First-principles data

Within vdW-DF-C09, In2GaTe2S (P4mm) is found to have a computed electronic band gap of 0.00 eV.